DFT-r2SCAN predicts that Au5 Bi1 S4 (#2) has a V/N of 23.6 Å3/atom.

DFT-r2SCAN gives Ru4 Sn6 Sr1 (#121) a V/N of 21.6 Å3/atom.